Computed values

r2SCAN run on Ru5RhCa24O36 in P-3 finished: density = 4.26 g/cm^3, energy relative to competing phases = 14 meV atom⁻¹, cohesive energy Ec = 5.55 eV/atom
r2SCAN run on Nb3N2 in R-3c finished: density = 8.19 g/cm^3, energy relative to competing phases = 33 meV atom⁻¹, cohesive energy Ec = 6.89 eV/atom, density of states at the Fermi level = 0.51 per eV per atom
r2SCAN+rVV10 run on AuCsSiSe3 in C2/m finished: density = 5.26 g/cm^3, energy relative to competing phases = 5 meV atom⁻¹, cohesive energy Ec = 3.67 eV/atom
r2SCAN run on Er3GaS6 in Cmc21 finished: density = 5.71 g/cm^3, energy relative to competing phases = 0 meV atom⁻¹ [experimental value: density = 5.83 g/cm³ (orthorhombic, X-ray density)]
r2SCAN run on MgAg3In3 in Ia-3d finished: density = 7.76 g/cm^3, energy relative to competing phases = 58 meV atom⁻¹, cohesive energy Ec = 2.56 eV/atom, density of states at the Fermi level = 0.36 per eV per atom
r2SCAN run on Zn6Ni7Ge2 in Fd-3m finished: density = 8.58 g/cm^3, energy relative to competing phases = 22 meV atom⁻¹, cohesive energy Ec = 3.51 eV/atom, density of states at the Fermi level = 0.41 per eV per atom [experimental value: density = 8.35 g/cm³ (filled Ni2Ti type, X-ray density, X-ray diffraction)]
r2SCAN run on Zr4ZnGa in I422 finished: density = 6.87 g/cm^3, energy relative to competing phases = 17 meV atom⁻¹, cohesive energy Ec = 4.87 eV/atom, density of states at the Fermi level = 0.67 per eV per atom
r2SCAN run on Th5Pr3As8 in R-3m finished: density = 8.23 g/cm^3, energy relative to competing phases = 2 meV atom⁻¹, density of states at the Fermi level = 0.39 per eV per atom
r2SCAN+rVV10 run on vacancy-ordered double perovskite rubidium hexabromopalladate(IV) finished: density = 4.59 g/cm^3, energy relative to competing phases = -82 meV atom⁻¹, cohesive energy Ec = 2.82 eV/atom
r2SCAN run on V15NbZn24O64 in Cm finished: density = 4.95 g/cm^3, energy relative to competing phases = 5 meV atom⁻¹, cohesive energy Ec = 4.98 eV/atom
r2SCAN+rVV10 run on Cu2CdSiTe2Se2 in Fmm2 finished: density = 5.71 g/cm^3, energy relative to competing phases = 32 meV atom⁻¹, cohesive energy Ec = 3.41 eV/atom
r2SCAN+rVV10 run on AlFe4Ge in C2/m finished: density = 7.27 g/cm^3, energy relative to competing phases = 36 meV atom⁻¹, cohesive energy Ec = 4.70 eV/atom, density of states at the Fermi level = 0.42 per eV per atom
rev-vdW-DF2 run on CdI2-type silicon(IV) sulfide in P-3m1 finished: density = 2.80 g/cm^3, energy relative to competing phases = 59 meV atom⁻¹ [experimental value: SiS2 (Ibam): density = 2020 kg/m³ (298 K)]
r2SCAN run on Th5C4 in R-3m finished: density = 10.37 g/cm^3, energy relative to competing phases = 19 meV atom⁻¹, cohesive energy Ec = 7.07 eV/atom, density of states at the Fermi level = 0.43 per eV per atom
r2SCAN run on Ti2ZrO6 in P1 finished: density = 4.79 g/cm^3, energy relative to competing phases = 32 meV atom⁻¹, cohesive energy Ec = 7.00 eV/atom [experimental value: Ti2ZrO6 (srilankite, Pbcn): density = 4.77 g/cm³]
r2SCAN run on MgSm2S4 in Fd-3m finished: density = 4.14 g/cm^3, energy relative to competing phases = 60 meV atom⁻¹
r2SCAN+rVV10 run on HgPbAg2TeSe3 in Cm finished: density = 6.92 g/cm^3, energy relative to competing phases = 131 meV atom⁻¹, cohesive energy Ec = 2.75 eV/atom, density of states at the Fermi level = 0.13 per eV per atom
r2SCAN run on RhBe7Cd16O24 in P1 finished: density = 6.53 g/cm^3, energy relative to competing phases = 141 meV atom⁻¹, cohesive energy Ec = 4.04 eV/atom
r2SCAN+U run on Cu8Ba15NaO24 in C2 finished: density = 6.10 g/cm^3, energy relative to competing phases = 14 meV atom⁻¹
r2SCAN run on In3Co2La7 in Cmmm finished: density = 6.64 g/cm^3, energy relative to competing phases = 55 meV atom⁻¹, cohesive energy Ec = 4.02 eV/atom, density of states at the Fermi level = 0.71 per eV per atom
r2SCAN+rVV10 run on BiSc2O in P4/nmm finished: density = 7.05 g/cm^3, energy relative to competing phases = 39 meV atom⁻¹, cohesive energy Ec = 5.51 eV/atom, density of states at the Fermi level = 0.45 per eV per atom
r2SCAN run on AlSiSe in R-3m finished: density = 3.07 g/cm^3, energy relative to competing phases = -25 meV atom⁻¹, cohesive energy Ec = 4.18 eV/atom
r2SCAN run on BeZnSe2 in I-42d finished: density = 4.88 g/cm^3, energy relative to competing phases = 10 meV atom⁻¹, cohesive energy Ec = 3.47 eV/atom
r2SCAN run on Au2BaSe2 in I41/amd finished: density = 7.66 g/cm^3, energy relative to competing phases = -10 meV atom⁻¹, cohesive energy Ec = 3.81 eV/atom
r2SCAN run on L12 MnZn3 in Pm-3m finished: density = 7.53 g/cm^3, energy relative to competing phases = -17 meV atom⁻¹, cohesive energy Ec = 2.00 eV/atom, density of states at the Fermi level = 0.37 per eV per atom
r2SCAN run on Th2Cu2Sn in P4/mbm finished: density = 10.36 g/cm^3, energy relative to competing phases = 18 meV atom⁻¹, cohesive energy Ec = 4.96 eV/atom, density of states at the Fermi level = 0.75 per eV per atom
r2SCAN+rVV10 run on Gd3InO6 in R-3 finished: density = 7.60 g/cm^3, energy relative to competing phases = 8 meV atom⁻¹, cohesive energy Ec = 6.56 eV/atom
r2SCAN run on Dion–Jacobson Ta3Ba2CsO10 finished: density = 7.38 g/cm^3, energy relative to competing phases = -4 meV atom⁻¹, cohesive energy Ec = 6.74 eV/atom
r2SCAN+rVV10 run on Zn2HgTe3 in Imm2 finished: density = 6.57 g/cm^3, energy relative to competing phases = 5 meV atom⁻¹, cohesive energy Ec = 2.34 eV/atom
r2SCAN+rVV10 run on NiTaB2 in Pnma finished: density = 11.52 g/cm^3, energy relative to competing phases = -50 meV atom⁻¹, cohesive energy Ec = 7.15 eV/atom, density of states at the Fermi level = 0.20 per eV per atom [experimental value: NiTaB2 (phase not stated): density = 10.1 g/cm³]
r2SCAN+rVV10 run on SnMg3Cs2P4 in Ibam finished: density = 3.48 g/cm^3, energy relative to competing phases = -30 meV atom⁻¹, cohesive energy Ec = 3.18 eV/atom
r2SCAN+rVV10 run on HfCuCsTe3 in P21/m finished: density = 6.40 g/cm^3, energy relative to competing phases = -20 meV atom⁻¹, cohesive energy Ec = 4.11 eV/atom